Simulation summary

[r2SCAN+D3(BJ)-ATM] GaNbZr(100) slab (space group #129), thickness t = 9.6 Å: D(E) averaged from about 0.2 eV below to about 0.2 eV above EF = 0.859 states/eV per atom
[DFT (PBEsol)] Al6FeRu (space group #31): formation energy referenced to the P42/mnm phases of FeAl3 and RuAl3 = 4.848 meV per atom
[r2SCAN meta-GGA] Au2InMg3 (space group #26), neutral v(Au) (next to 1 In and 8 Mg), supercell size: 24 atoms (remark: doubtful): D(E) averaged from about 0.4 eV below to about 0.4 eV above EF = 0.292 states/eV per atom
[TM] SrRhCoO6 (space group P312): D(E) averaged from about 0.4 eV below to about 0.4 eV above EF = 0.522 states/eV per atom, DOS spin polarization near EF = -38.11 %, maximum spin magnetic moment on a single atom = 1.078 μ_B
[r2SCAN+rVV10] S7TaTeW3 (space group #1), Br(S) (site 3 of 7), 1/14 substitution: D(E) averaged from about 0.4 eV below to about 0.4 eV above EF = 0.189 states/eV per atom
[MACE-MPA-0 (machine-learned potential)] CuMo2Ru (space group #99), Mn(Mo) (next to 2 Cu, 8 Mo and 4 Ru), 1/16 substitution: energy of substitution = 0.09 eV
[r2SCAN+D3(BJ)-ATM] Ba2BiKO (space group #123), neutral v(K), supercell size: 40 atoms: computed widest gap in the density of states around EF = 0.581 eV, computed occupied-unoccupied gap = 0.000 eV
[DFT (PBEsol)] ordered Sn0.125Ge0.3125Si0.5625 (space group #1), neutral v(Si) (site 4 of 9), 32-atom simulation cell, with respect to the elemental phases: formation enthalpy = 1.40 eV
[DFT (PBEsol)] BaIrO6Sc (space group #149), neutral v(O), supercell size: 27 atoms (remark: doubtful): D(E) averaged from about 0.4 eV below to about 0.4 eV above EF = 0.386 states/eV per atom, DOS spin polarization near EF = 51.22 %, total magnetization of the cell = 4 μ_B, maximum spin magnetic moment on a single atom = 1.148 μ_B
[HSEsol] Tl3Yb(111) slab (space group #221), thickness t = 10.9 Å (remark: doubtful: it includes the strain energy of another functional's geometry): specific surface energy = 0.56 J/m2
[MACE-MPA-0 (machine-learned potential)] Mg2RhGa (space group P63/mmc), neutral Ga-on-Rh antisite, 32-atom cell, from the pure elements: formation enthalpy = 1.27 eV
[r2SCAN meta-GGA] Sc4Sb3Se (space group Pmm2), neutral Sc-on-Sb antisite (site 1 of 3), 32-atom cell: D(E) averaged from about 0.4 eV below to about 0.4 eV above EF = 0.604 states/eV per atom
[MN15-L] GeHfPt (space group #157): D(E) averaged from about 0.4 eV below to about 0.4 eV above EF = 0.380 states/eV per atom
[MACE-MPA-0 (machine-learned potential)] Hf3TiSe4Te4 (space group P3m1), Ta substituting for Hf (next to 3 Se and 3 Te), 1 in 9 (remark: doubtful: it includes the strain energy of another functional's geometry): energy of substitution = 1.67 eV
[PET-MAD-S 1.6 (machine-learned potential)] Pd3PtW2(110) slab (space group #25), thickness t = 4.5 Å: specific surface energy = 1.99 J/m2
[r2SCAN meta-GGA] BaGd2O4 (space group #227), neutral Ba(i), 28-atom simulation cell, with respect to the elemental phases (remark: doubtful: a label or description may not fit the structure that was computed): formation enthalpy = 2.70 eV
[r2SCAN+D3(BJ)] Al2InN4Sc (space group #166): mean clamped-ion dielectric constant = 6.811, polarization-averaged long-wavelength refractive index = 2.610
[optB86b-vdW] AsFe3 (space group #194): computed Eg = 0.00 eV
[DFT (PBEsol)] MoNb2S8Sn (space group #156), neutral v(S) (site 7 of 8), supercell size: 36 atoms: D(E) averaged from about 0.4 eV below to about 0.4 eV above EF = 0.562 states/eV per atom, total magnetization of the cell = 0.000 μ_B, maximum spin magnetic moment on a single atom = 0.000 μ_B
[r2SCAN meta-GGA] Ca6PdAu5 (space group C2/m), Zr substituting for Ca (next to 6 Au and 2 Pd), 1 in 18: energy of substitution = 0.37 eV
[r2SCAN meta-GGA] SrZrPd2 (space group P4/mmm), neutral Zr vacancy, 32-atom cell: mean outward displacement of first-shell atoms from the defect site = 0.177 Å, largest displacement magnitude among host-lattice atoms = 0.496 Å
[TM] MoN6Ta5 (space group #174), P(N), with 16.7% phosphorus: D(E) averaged from about 0.4 eV below to about 0.4 eV above EF = 0.313 states/eV per atom
[r2SCAN meta-GGA] Mg3Pd4Ta(110) slab (space group #123), thickness t = 4.1 Å: mean nearest-neighbour distance = 2.694 Å, extent of the slab's atomic coordinates along the surface normal = 2.447 Å, shortest interatomic distance d_min = 2.631 Å
[HSE06 hybrid DFT] Ti8CoIr7Rh8 (space group P2) (remark: doubtful: it includes the strain energy of another functional's geometry): heat of formation = -0.80 eV atom⁻¹